Calculated properties

When wurtzite AlN co-doped with Ca (16.7% of cation sites) and Hf (16.7% of cation sites) (biaxially strained (+3%) (0001) film, single Al32Ca8Hf8N48 SQS, coherent polarization reversal through the layered hexagonal phase) is calculated with LDA (remark: not checked against measurements), the switching barrier is 109.1 meV per formula unit, the energy of the reversed state relative to the start, with the dopants left in place is -18.6 meV per formula unit and the spontaneous polarization (half the charge switched along c) is 92.3 μC/cm². We ran HSE06 on r2SCAN+rVV10 geometries on wurtzite AlN co-doped with Mg (16.7% of cation sites) and Ti (16.7% of cation sites) ((0001) thin film, +2% epitaxial strain, one Al32Mg8Ti8N48 SQS supercell, lowest unconstrained path found for ferroelectric switching of 48 f.u.) (remark: not checked against measurements) and found that its switching barrier is 58.4 meV per formula unit. We ran LDA on wurtzite GaN co-doped with Sr (25% of cation sites) and Zr (25% of cation sites) (stress-free, one Ga24Sr12Zr12N48 SQS, most favourable unconstrained ferroelectric reversal path identified in a cell of 48 f.u.) (remark: not checked against measurements) and found that its switching barrier is 26.9 meV per formula unit. When polar orthorhombic (Pca21) ZrO2 with N on 3.12% of the anion sites and F on 3.12% of the anion sites (stress-free, Zr32O60N2F2 cell, lowest unconstrained path found for polarization reversal in 32 formula units) is calculated with r2SCAN+rVV10 (remark: not checked against measurements; its saddle is one of uniform reversal), the switching barrier is 42.9 meV per formula unit. We ran HSE06 on r2SCAN+rVV10 geometries on Nd-substituted polar orthorhombic ZrO2 with Nd on 6.25% of cation sites and 1.56% of the O sites vacant to compensate it (ε = 0% (biaxial), (001) film, Zr30Nd2O63 SQS supercell, uniform P reversal, spacer and polar layers trading places) (remark: not checked against measurements) and found that its switching barrier is 32.1 meV per formula unit. When wurtzite ZnO co-doped with Na (16.7% of cation sites) and In (16.7% of cation sites) (stress-free, single Zn32Na8In8O48 special quasirandom structure, collective polarization reversal through the hexagonal-BN-like intermediate) is calculated with r2SCAN (remark: not checked against measurements), the switching barrier is 37.4 meV per formula unit, the energy of the reversed state relative to the start, with the dopants left in place is -5.8 meV per formula unit and the spontaneous polarization (half the charge switched along c) is 75.0 μC/cm². We ran r2SCAN on La-substituted polar orthorhombic Hf0.25Zr0.75O2 with La on 12.5% of cation sites and 3.12% of the O sites vacant to compensate it (stress-free, one Zr21Hf7La4O62 SQS, most favourable unconstrained ferroelectric reversal path identified in a cell of 32 f.u.) (remark: not checked against measurements; the polar phase is strongly distorted) and found that its switching barrier is 58.9 meV per formula unit. When Y-substituted polar orthorhombic HfO2 with Y on 6.25% of cation sites and 1.56% of the O sites vacant to compensate it ((111)-oriented film at -1% epitaxial strain, biaxial, one Hf30Y2O63 special quasirandom structure, uniform switching through the t-phase) is calculated with PBEsol (remark: not checked against measurements), the switching barrier is 62.0 meV per formula unit, the energy of the reversed state relative to the start, with the dopants left in place is 17.3 meV per formula unit and the spontaneous polarization (half the charge switched along c) is 51.3 μC/cm². When wurtzite Zn0.67Mg0.33O:Sc with 4.17% cation-site substitution and 2.08% of cation sites vacant for charge compensation (stress-free, one Zn29Mg16Sc2O48 SQS, most favourable unconstrained ferroelectric reversal path identified in a cell of 48 f.u.) is calculated with LDA (remark: not checked against measurements), the switching barrier is 25.5 meV per formula unit. When cation-codoped polar orthorhombic ZrO2 containing La (6.25% of cation sites) and Nb (6.25% of cation sites) ((001) layer under equibiaxial strain of -2%, one Zr28La2Nb2O64 special quasi-random cell, domain-wall-free switching through Pbcm with oxygen displaced across the cation layers) is calculated with PBEsol (remark: not checked against measurements), the switching barrier is 104.2 meV per formula unit, the energy of the reversed state relative to the start, with the dopants left in place is 0.9 meV per formula unit and the spontaneous polarization (half the charge switched along c) is 66.6 μC/cm². When cation-codoped polar orthorhombic Hf0.5Zr0.5O2 containing Y (6.25% of cation sites) and Ta (6.25% of cation sites) ((001) layer under equibiaxial strain of +2%, one Hf14Zr14Y2Ta2O64 special quasi-random cell, domain-wall-free switching through Pbcm with oxygen displaced across the cation layers) is calculated with r2SCAN (remark: not checked against measurements), the switching barrier is 172.7 meV per formula unit, the energy of the reversed state relative to the start, with the dopants left in place is 0.6 meV per formula unit and the spontaneous polarization (half the charge switched along c) is 73.7 μC/cm².